Simulation summary

According to DFT (r2SCAN), CuHoPb (space group P63mc, hexagonal) has a calculated density of 10.98 g/cm3, an energy above the convex hull of competing phases of 28 meV per atom and an electronic density of states at the Fermi level N(EF) of 0.12 per eV per atom.
According to DFT (r2SCAN), ThOTe (space group P4/nmm) has a calculated density of 8.52 g/cm3 and a cohesive energy (E_coh) of 6.58 eV atom⁻¹. Experimentally, it has a density of 9.72 g/cm³ (PbFCl type, X-ray density, X-ray diffraction).
According to DFT (r2SCAN), sodalite-type Al6Ca4O13 has a calculated density of 2.59 g/cm3, an energy above the convex hull of competing phases of 38 meV per atom and a cohesive energy (E_coh) of 6.19 eV atom⁻¹. As measured, Al6Ca4O13 (I-43m) has a density of 2.5 g/cm³ (sodalite type, single crystal, directly measured density).
At the r²SCAN+rVV10 level, Br2CLu2 (space group R-3m, rhombohedral) shows a calculated density of 7.90 g/cm3, an energy above the convex hull of competing phases of -76 meV per atom and a cohesive energy (E_coh) of 5.52 eV atom⁻¹.
According to BEEF-vdW, AlCo2Si2 (space group P-3m1, trigonal) has a calculated density of 5.38 g/cm3 and an electronic density of states at the Fermi level N(EF) of 0.30 per eV per atom.
At the DFT (PBEsol) level, BaGeO9Si3 (space group P-6c2, hexagonal) shows a calculated density of 4.03 g/cm3.
At the r²SCAN+rVV10 level, Te2Th (space group Immm, orthorhombic) shows a calculated density of 8.43 g/cm3, an energy above the convex hull of competing phases of 10 meV per atom, a cohesive energy (E_coh) of 5.23 eV atom⁻¹ and an electronic density of states at the Fermi level N(EF) of 0.22 per eV per atom.
According to DFT (r2SCAN), BaBiClO2 (space group Cmcm, orthorhombic) has a calculated density of 6.21 g/cm3, an energy above the convex hull of competing phases of -57 meV per atom and a cohesive energy (E_coh) of 4.48 eV atom⁻¹.
According to DFT (r2SCAN), low quartz (O2Si) has a calculated density of 2.63 g/cm3, an energy above the convex hull of competing phases of -390 meV per atom and a cohesive energy (E_coh) of 6.47 eV atom⁻¹. Measurements on it find a density of 2.65 g/cm³ (α-quartz (low quartz)) and a cohesive energy of 6.41 eV per atom (α-quartz).
At the DFT (r2SCAN) level, LiSrSF (space group P4/nmm) shows a calculated density of 3.45 g/cm3, an energy above the convex hull of competing phases of 41 meV per atom and a cohesive energy (E_coh) of 4.58 eV atom⁻¹.
At the DFT (r2SCAN) level, Li2WO4 (space group I-42d) shows a calculated density of 4.95 g/cm3, an energy above the convex hull of competing phases of 18 meV per atom and a cohesive energy (E_coh) of 5.62 eV atom⁻¹.
According to r²SCAN+rVV10, KCl3 (space group Pa-3) has a calculated density of 2.15 g/cm3, an energy above the convex hull of competing phases of 15 meV per atom and a cohesive energy (E_coh) of 2.48 eV atom⁻¹.